DFT results

When MoCl5 adsorbed on a full inhibitor layer of (dimethylamino)trimethylsilane (bound by SiMe3(NMe2) → SiC3H9* + C2H6N*; 0.7 per nm²) on dried amorphous SiO2 with 1.4 × 10¹⁴ free OH/cm² and strained, exposed surface Si (1.45 nm² cell) is calculated with HSE06-D3(BJ)//r²SCAN+rVV10 (remark: not checked against measurements; one patch of a glass that a learned potential made; the slab has a lower form), the molecular adsorption energy (negative if bound) is -0.99 eV. We ran r²SCAN with semicore states on an O atom (bonded to 1 Ga and 2 Zn at 1.84 to 1.92 Å) in a-InGaZnO4 (defect-free, quenched sample 3) (remark: such values missed their lab check; a learned potential made the glass) and found that its quadrupole coupling C_Q of ¹⁷O is 5.53 MHz.